{"formula": "MgNiF5", "sg": "No. 14", "xc": "r2SCAN+U", "electron occupation of the 3d subshell per nickel atom": 7.8, "VBM-referenced center of mass of the occupied Ni 3d partial DOS [eV]": -2.85, "electron occupation of the 2p subshell per fluorine atom": 5.7, "VBM-referenced center of mass of the occupied F 2p partial DOS [eV]": -2.36}
{"formula": "Pd5InSn", "sg": "P4/mmm", "xc": "DFT (r2SCAN)", "interband imaginary permittivity ε″ at 0.5 eV": 17, "interband imaginary permittivity ε″ at 0.75 eV": 19, "interband imaginary permittivity ε″ at 1 eV": 42, "interband imaginary permittivity ε″ at 1.25 eV": 35, "interband imaginary permittivity ε″ at 1.5 eV": 35, "interband imaginary permittivity ε″ at 2 eV": 20}
{"formula": "Cs5FeO4", "sg": "P21/c", "xc": "r2SCAN+U+rVV10", "average Cs Bader charge [e]": 0.77, "average Fe Bader charge [e]": 1.67, "average O Bader charge [e]": -1.38}
{"formula": "Pd2AgBi2", "sg": "Immm", "xc": "DFT (r2SCAN)", "plasma frequency [eV]": 5.15, "root mean square (RMS) electron velocity on the Fermi surface [×10⁵ m/s]": 7.20, "ρ0λ product [×10⁻¹⁶ Ω m²]": 14.2, "lowest free-carrier plasma energy [eV]": 4.23, "maximum plasma energy ħω_p [eV]": 6.40, "ρλ along the most favorable axis [×10⁻¹⁶ Ω m²]": 9.82}
{"formula": "BiMnSn2Te5", "sg": "No. 4", "xc": "r2SCAN+rVV10", "nearest-neighbour bond length d(Mn–Te) [Å]": 2.68, "nearest-neighbour bond length d(Bi–Te) [Å]": 2.91, "nearest-neighbour bond length d(Sn–Te) [Å]": 2.93}
{"formula": "GeTa3(PO4)6", "sg": "No. 146", "xc": "DFT (r2SCAN)", "nearest-neighbour bond length d(P–O) [Å]": 1.52, "nearest-neighbour bond length d(Ge–O) [Å]": 1.87, "nearest-neighbour bond length d(Ta–O) [Å]": 1.95}
{"formula": "CsLiCdP2O7", "sg": "No. 26", "xc": "r2SCAN shifted to the HSE06 gap", "static index of refraction (electronic only)": 1.60, "electronic dielectric constant": 2.57, "refractive index n (λ = 589 nm)": 1.62, "Δn(λ → ∞)": 0.008, "589 nm birefringence": 0.008, "Abbe no.": 69}
{"formula": "MgFeVMo3O14", "sg": "No. 4", "xc": "r2SCAN+U shifted to the HSE06 gap", "static index of refraction (electronic only)": 2.01, "electronic dielectric constant": 4.03, "refractive index n (λ = 589 nm)": 2.08, "Δn(λ → ∞)": 0.081, "589 nm birefringence": 0.083, "Abbe no.": 20}
{"formula": "Zr2Co3Si", "sg": "No. 194", "xc": "DFT (r2SCAN)", "optical reflectivity R at 450 nm [%]": 60, "optical reflectivity R at 550 nm [%]": 55, "optical reflectivity R at 633 nm [%]": 59, "optical reflectivity R at 650 nm [%]": 60}
{"formula": "DyNiSb2", "sg": "No. 129", "xc": "DFT (r2SCAN)", "CIELAB lightness": 72, "redness (a*)": 6, "CIELAB b*": -9, "chroma C*": 11}
{"formula": "SrCu3Ge", "sg": "P4/nmm", "xc": "DFT (r2SCAN)", "interband imaginary permittivity ε″ at 0.5 eV": 19, "interband imaginary permittivity ε″ at 0.75 eV": 13, "interband imaginary permittivity ε″ at 1 eV": 21, "interband imaginary permittivity ε″ at 1.25 eV": 25, "interband imaginary permittivity ε″ at 1.5 eV": 20, "interband imaginary permittivity ε″ at 2 eV": 16}
{"formula": "Ba3Sr3Ca", "sg": "No. 12", "xc": "DFT (r2SCAN)", "mean Bader atomic volume of barium [Å3]": 55.5, "mean Bader atomic volume of strontium [Å3]": 60.9, "mean Bader atomic volume of calcium [Å3]": 81.9}
{"formula": "Tl2InSe3", "sg": "C2/c", "xc": "r2SCAN+rVV10", "nearest-neighbour bond length d(In–Se) [Å]": 2.68, "nearest-neighbour bond length d(Tl–Se) [Å]": 2.98}
{"formula": "TaSeS", "sg": "No. 160", "xc": "r2SCAN+rVV10", "light transmittance τv of a 10 nm layer [%]": 57, "hyperbolic bandwidth [eV]": 0.44, "average interband dielectric loss factor ε″ over the 800–2500 nm band": 1.6}
{"formula": "CaScIn4O8", "sg": "No. 160", "xc": "DFT (r2SCAN)", "V/N [Å³/atom]": 14.1}
{"formula": "LaAu2InAl", "sg": "No. 129", "xc": "DFT (r2SCAN)", "C11 [GPa]": 136, "C12 [GPa]": 59.0, "C13 [GPa]": 83.8, "C33 [GPa]": 124, "C44 [GPa]": 37.2, "C66 [GPa]": 30.1}